Simulation summary

triclinic CaLa5Si12ON21 (P1) | HSE06 hybrid DFT | calculated VBM–CBM gap: 4.47 eV
delta′-SrSiO3 | HSE06 hybrid DFT | calculated VBM–CBM gap: 6.51 eV
monoclinic Na2Zn3O2Se2 (C2/c) | HSE06 hybrid DFT | calculated VBM–CBM gap: 2.55 eV
trigonal BaCaAl4Si4O16 (P-3) | HSE06 hybrid DFT | calculated VBM–CBM gap: 6.63 eV
LuAlO3 (P21/m) | TASK | calculated VBM–CBM gap: 6.40 eV
monoclinic GeSb2O7 (C2/c) | HSE06 hybrid DFT | calculated VBM–CBM gap: 2.56 eV
rhombohedral Mg3Sc2Al8Te8S10 (R-3m) | DD-r2SCANH with spin-orbit coupling | calculated VBM–CBM gap: 3.16 eV
trigonal YSbSi2As8Te6 (P3) | DD-r2SCANH with spin-orbit coupling | calculated VBM–CBM gap: 1.56 eV